Simulation summary

HSE06 run on an O vacancy with added H near the interface of SiO2 on Si0.75Ge0.25(001) strained to Si, 0.4 Å into the amorphous SiO2 from interface 1 (remark: one site in one model; not checked against measurements) finished: energy gained by binding H, relative to interstitial H 5.4 Å into a-SiO2, for EF at the Si0.75Ge0.25 valence-band edge = 0.96 eV